Compound & Case & Functional & Remark & Result \\
\hline
Co impurity in the Σ5 (001) twist GB of fcc Cu & solute concentration at the boundary of 1 atom/0.64 nm² & RPBE & the same calculation in r2SCAN missed its lab check & segregation energy at the preferred site with respect to the substitutional position in bulk Cu (negative = exothermic) 0.07 eV \\
Pt segregant at the coincidence interface between Cu(111) and β-Si3N4(0001) & most stable interstitial site, solute density one per 0.50 nm², cells matched 9:1 at the surfaces, in-plane twist 0°, Si3N4 strains -0.3% and -0.3% & DFT (r2SCAN) & not checked against measurements; an idealized interface, with no sites tried inside the Si3N4 & energy change on moving the solute from a substitutional site in bulk Cu to the segregation site 1.22 eV \\
Ni at the Cu/TiN coincidence phase boundary with (111) planes facing each other and N-terminated TiN & 0.66 nm² of interface per solute atom, surface cell ratio 4:3, relative rotation 30°, residual TiN strain -2.4% / -2.4% & DFT (PBEsol) & not checked against measurements; an idealized interface, with no sites tried inside the TiN & segregation energy at the preferred site with respect to the substitutional position in bulk Cu (negative = exothermic) -0.11 eV \\
Al at the coherent Cu(111)–2 ML h-BN interface & 0.66 nm² of interface per solute atom, surface cell ratio 1:1, relative rotation 0°, residual BN strain 0.7% / 0.7% & r2SCAN+rVV10 & not checked against measurements; an idealized interface, with no sites tried inside the BN & segregation energy at the preferred site with respect to the substitutional position in bulk Cu (negative = exothermic) -0.09 eV \\